First-principles data

| formula | symmetry | functional | remark | result |
|---|---|---|---|---|
| Sc₄Sb₂AsP | P-3m1, #164 | r²SCAN+SOC | - | DOS within ~0.2 eV of EF 0.213 states/eV per atom |
| LiPtSn | F-43m, #216 | MACE-MPA-0 (machine-learned potential) | - | bulk modulus K 65 GPa |
| HfTi2N2 | Immm | DFT (r2SCAN) | - | elastic-constant Debye temperature TD 596.1 K |
| AuPd₂In₂ | I4mm, #107 | rMS-RPBEl | doubtful: it includes the strain energy of another functional's geometry | formation energy from the elements -0.24 eV atom⁻¹ |